First-principles data

formula  system  functional  remark  transition level above valence band (+1/0) [eV]
ferroelectric orthorhombic HfO2  aluminum substituting for hafnium (Al_Hf)  PBE0  the host may rearrange around Al_Hf(+1)  0.86